- gaseous ScCl3(OMe2), name: trichloro(dimethyl ether)scandium: ωB97M-V//ωB97X-D3(BJ) Cl 3p share of the orbital emptied by vertical ionization 100 %, root-mean-square radius of the orbital emptied by vertical ionization 2.5 Å
- hcp Co, substitutional vanadium atom: DFT-PBEsol (remark: the same calculation in RPBE missed its lab check) relaxation volume 0.6 Å³, slope of the formation energy with tensile biaxial strain in the (001) plane -26 meV/%, slope of the formation energy with tensile strain under uniaxial stress along [100] -7 meV/%
- reduced-density amorphous InGaZnO<sub>4</sub> (ρ = 5.24 g cm⁻³), Ga atom (bonded to 5 O; 3.99 Å from the defect) at interstitial H (charge +1; as a hydroxyl; nearest metals Ga at 2.4 Å, In at 2.6 Å, Zn at 3.2 Å, Zn at 3.4 Å and Ga at 3.8 Å): DFT (r2SCAN) (remark: not checked against measurements; a learned potential made the glass; the structure isn't a minimum in HSE06; without the cell's charged background, about 0.2 eV higher per unit of positive charge; with the core hole its sign may differ) initial-state Ga 1s binding-energy shift (relative to its element's mean in the defect-free film) 0.21 eV, initial-state Ga 1s binding-energy shift (relative to the same atom without the defect) -0.07 eV
- gas-phase reaction Al(CH3CH(CH2)CH3)2(CH3) → Al(CH3CH(CH2)CH3)(CH3CHCH2)(CH3) + CH3: CCSD(T)//PBE0-D3(BJ) (remark: not checked against measurements) reaction enthalpy at 298 K 319.5 kJ/mol
- vacancy of Pd in free-standing monolayer PdS2 (pentagonal): r2SCAN+rVV10+SOC (remark: such values missed their lab check) transition level above valence band (-1/-2) 2.06 eV, transition level below conduction band (-1/-2) -0.64 eV, transition level relative to the vacuum level (-1/-2) -3.69 eV
- monoclinic ZrO<sub>2</sub>, carbon–vacancy complex (C<sub>O</sub>–Va<sub>O</sub>), charge -1, spin 1/2, on the O site with 4 Zr at a mean 2.21 Å and the O site with 3 Zr at a mean 2.09 Å, about C1 symmetry, nucleus: Zr with 5 O at 2.11 to 2.20 Å and 1 C at 2.12 Å, 4.15 Å from the atom with the most spin: r2SCAN on HSE06 geometries net spin on the atom (in its Voronoi cell) 0.155 electrons
- (01-12) face of α-AlF<sub>3</sub> after addition of one AlF<sub>3</sub> formula unit, ligand transfer F* + SiCl4 → Cl* + SiFCl3, which hands Cl to the added Al atom (originally bonded to 5 F; already with 1 Cl in place of as many F), surface area of 1.92 nm² per cell: transition-state theory on ωB97M-V//r2SCAN+rVV10 (remark: r2SCAN+rVV10 missed its lab check on barriers; a lower path may exist; the barrier may be largely the molecule's release from another site) log10 of the rate of crossing the barrier in s⁻¹ (from the gas at 1 Torr, per free site, 150 °C) -5.4, log10 of the rate of crossing the barrier in s⁻¹ (from the gas at 1 Torr, per free site, 250 °C) -4.0, log10 of the rate of crossing the barrier in s⁻¹ (from the gas at 1 Torr, per free site, 350 °C) -3.1, log10 of the rate constant of crossing the barrier in s⁻¹ (from the adsorbed state, 150 °C) -0.9, log10 of the rate constant of crossing the barrier in s⁻¹ (from the adsorbed state, 250 °C) 1.7, log10 of the rate constant of crossing the barrier in s⁻¹ (from the adsorbed state, 350 °C) 3.5
- gas-phase reaction In(thd) → In + thd, thd: 2,2,6,6-tetramethyl-3,5-heptanedionato: a collision-limit estimate on CCSD(T)//PBE0-D3(BJ) (remark: not checked against measurements; spin-orbit coupling is treated only roughly) log10 of an upper bound on the high-pressure rate constant in s⁻¹ (200 °C) -24.4, log10 of an upper bound on the high-pressure rate constant in s⁻¹ (300 °C) -17.0, log10 of an upper bound on the high-pressure rate constant in s⁻¹ (400 °C) -11.8
- amorphous SiO2 with 4.1 OH per nm², band of the scissor of CH2 bonded to C and Si (one mode per cell) at the reacting site after the step O-H* + Si(nPr)Cl3 → O-Si(nPr)Cl2* + HCl, 1.5 nm² cell: DFT-PBEsol (remark: not checked against measurements; one small patch, and a learned potential made the glass; the product may have lower forms; rough, from few k-points) infrared intensity (per cell, summed over both in-plane directions) 7.9 km/mol
- the gas-phase reaction Sc(mmp)3 → Sc(mmp)2 + mmp, mmp: 1-methoxy-2-methyl-2-propoxo: a collision-limit estimate on ωB97M-V//PBE0-D3(BJ) (remark: not checked against measurements) log10 of an upper bound on the high-pressure rate constant in s⁻¹ (200 °C) -39.4, log10 of an upper bound on the high-pressure rate constant in s⁻¹ (300 °C) -28.8, log10 of an upper bound on the high-pressure rate constant in s⁻¹ (400 °C) -21.3
- α-Al<sub>2</sub>O<sub>3</sub>(0001) following HF adsorption on the bare surface to θ = 0.7 nm⁻², surface area of 1.37 nm² per cell: r2SCAN+rVV10 (remark: from a provisional projection) mean F-Al ICOHP (added F bonded to 1 Al) -7.65 eV, mean F-Al bond order ICOBI (added F bonded to 1 Al) 0.64
- formation of 2 CCC* from open-chain C6* on the Rh(111) slab, chain-C6: a chain of bare carbon atoms: r2SCAN+rVV10//rev-vdW-DF2 (remark: not checked against measurements; the slab's lower magnetic state isn't used) reaction energy (each species adsorbed separately) 0.09 eV
- the gas-phase dissociative electron attachment e⁻ + SnCl3(NCO) → SnCl2(NCO) + Cl⁻: r2SCAN-D4//ωB97X-D3(BJ) (remark: not checked against measurements) thermochemical threshold energy at 0 K -0.09 eV
- gaseous MgCl, name: magnesium monochloride: ωB97M-V//ωB97X-D3(BJ) (remark: not checked against measurements) vertical ionization energy 7.69 eV, adiabatic ionization energy 7.63 eV, vertical electron affinity 1.49 eV, adiabatic electron affinity 1.62 eV, anion vertical detachment energy 1.71 eV
- O vacancy near an interface of the Hf<sub>0.5</sub>Zr<sub>0.5</sub>O<sub>2</sub>/SiO<sub>2</sub>/Si(001) stack, 1.1 Å into the amorphous Hf0.5Zr0.5O2 from interface 2, the first interface of SiO2 with Hf0.5Zr0.5O2, total charge +1, reaction: H in the O vacancy → the vacancy + H on a nearby anion: hybrid DFT (HSE06) (remark: one path at one site in one model; not checked against measurements) forward barrier 3.01 eV, reverse barrier 0.49 eV, reaction energy (final less initial state) 2.52 eV
- aqueous-phase reaction between CH<sub>3</sub>C(O)OOH and Si(OH)(SiH<sub>3</sub>)<sub>2</sub>(OSiH<sub>3</sub>) forming CH<sub>3</sub>COOH and Si(OH)(SiH<sub>3</sub>)(OSiH<sub>3</sub>)<sub>2</sub>, un-ionized molecules at 1 M in pure water, without explicit solvation: ωB97M-V/SMD//B3LYP-D4 (remark: checked against only a few measurements) Gibbs energy of reaction at 25 °C -549.6 kJ/mol, electronic energy of reaction -557.8 kJ/mol